{"compound": "GaN (gallium nitride)", "system": "Cd_Ga-P_N, charge 0, spin 1/2, about Cs symmetry, nucleus: N with 3 Ga at 1.90 to 1.92 Å and 1 Cd at 2.13 Å, 3.46 Å from the atom with the most spin, mean of 3 alike", "method": "HSE06 hybrid DFT", "¹⁴N principal hyperfine coupling constant (smallest in magnitude) [MHz]": 0.80, "¹⁴N principal hyperfine coupling constant (middle by magnitude) [MHz]": 0.86, "¹⁴N hyperfine A-tensor eigenvalue with the largest absolute value [MHz]": 12.3, "core spin-polarisation contribution to the ¹⁴N Fermi contact term [MHz]": -3.77}